Computed values

amorphous phase of InGaZnO4 (3 K/ps quench), O atom (bonded to 1 In, 1 Ga and 1 Zn; 3.97 Å from the defect) at interstitial H (charge +1; as a hydroxyl; nearest metals Zn at 2.3 Å, Ga at 2.4 Å, Zn at 2.4 Å, In at 2.6 Å and Zn at 2.7 Å) by r²SCAN (remark: not checked against measurements; a learned potential made the glass; without the cell's charged background, about 0.2 eV higher per unit of positive charge; with the core hole its sign may differ) → initial-state O 1s core-level binding energy shift relative to the O average in the defect-free film 0.10 eV, initial-state oxygen 1s core-electron binding energy minus that of the same atom without the defect 0.35 eV